Simulation summary

FrCuNpTe3 (Cmcm) by r²SCAN+rVV10 => B_0 26 GPa
MnFeBeSi (F-43m), no spin by r2SCAN => B_0 245 GPa
WRh6Pt2Zn (C2/m) by r2SCAN => B_0 262 GPa
NpO2 (Fm-3m) by r2SCAN => B_0 212 GPa; vs measured: bulk modulus 200 GPa